DFT results

r2SCAN gives Co3Si [P63/mmc] (+1.5% uniaxial strain along [1-100]) a volume of 10.2 Å³ per atom.

r²SCAN+SOC predicts that Lu₂Rh₅B₄ [Fmmm] has a volume of 13.2 Å³ per atom.

HSE06 predicts that Ba2Ti2SnO8 [C2/m] has a volume of 15.0 Å³ per atom.

GFN1-xTB (tight binding) predicts that Ir8Cu [I4/mmm] has a volume of 15.3 Å³ per atom.

PET-OMAD-S (machine-learned potential) predicts that La₄As₂SbBi [P2/m] (+1.2% uniaxial strain along [100]) has a volume of 31.9 Å³ per atom.

PBEsol predicts that Co₄Ga₃Sn [P4/mmm] has a volume of 12.3 Å³ per atom.

PET-MAD-S 1.6 (machine-learned potential) predicts that Hf₂CSe MAX phase has a volume of 15.8 Å³ per atom.

r²SCAN+rVV10 gives germanium monoxide [P6₃mc] a volume of 15.6 Å³ per atom.